DFT results

| Formula | Space group | Case | Method | Lowest optical phonon at the zone centre (negative if imaginary) [cm⁻¹] |
|---|---|---|---|---|
| alpha-magnesium antimonide | - | -3% (10-10) biaxial strain | SevenNet-0+D3(BJ) (machine-learned potential) | 77.84 |
| Ba2HgGeO5 | Pmm2 | - | MACE-MPA-0 (machine-learned potential) | -292.7 |